First-principles data

NbSi [Pnma] by r2SCAN+rVV10 -> total magnetic moment per atom 0.0 Bohr magnetons per atom
orthorhombic nickel zirconium telluride NiZrTe₂ [Cmce] by r2SCAN+rVV10 -> total magnetic moment per atom 0.0 Bohr magnetons per atom
UNiSb2 [P4/nmm] by r²SCAN -> total magnetic moment per atom 0.0 Bohr magnetons per atom
cubic lanthanum iridium oxide La₄Ir₆O₁₉ [I23] by PBEsol (remark: the magnetic order is undecided) -> total magnetic moment per atom 0.0 Bohr magnetons per atom
monoclinic Sr₂GeS₄ [P2₁/m] by r²SCAN -> total magnetic moment per atom 0.0 Bohr magnetons per atom
orthorhombic yttrium nickel silicide Y₂Ni₃Si₅ [Ibam] by r²SCAN -> total magnetic moment per atom 0.0 Bohr magnetons per atom
tetragonal intermetallic UIrGa₅ [P4/mmm] by r²SCAN -> total magnetic moment per atom 0.0 Bohr magnetons per atom
monoclinic Cu₂ZnGeTe₃S [Cm] by HSE06+D3 -> total magnetic moment per atom 0.0 Bohr magnetons per atom
CuGaTeS [Cc] by r2SCAN+rVV10 -> total magnetic moment per atom 0.0 Bohr magnetons per atom
Mg2NbN3 [C2/c] by r2SCAN+rVV10 -> total magnetic moment per atom 0.0 Bohr magnetons per atom
rhombohedral intermetallic Ca₃Ag₂Al₇ [R3̄m] by r²SCAN -> total magnetic moment per atom 0.0 Bohr magnetons per atom
hexagonal intermetallic ErPdIn [P6̄2m] by r²SCAN (remark: 4f moments left out) -> total magnetic moment per atom 0.0 Bohr magnetons per atom
monoclinic rubidium potassium gadolinium iodide Rb₂KGdI₆ [C2] by r2SCAN+rVV10 (remark: the magnetic order is undecided) -> total magnetic moment per atom 0.7 Bohr magnetons per atom
orthorhombic rubidium copper iodide RbCu₂I₃ [Pnma] by r2SCAN+rVV10 -> total magnetic moment per atom 0.0 Bohr magnetons per atom
rhombohedral intermetallic CaSc₂Cu₉ [R3̄m] by r²SCAN -> total magnetic moment per atom 0.0 Bohr magnetons per atom
monoclinic Sr₂ZnTeO₆ [C2/m] by r2SCAN+rVV10 -> total magnetic moment per atom 0.0 Bohr magnetons per atom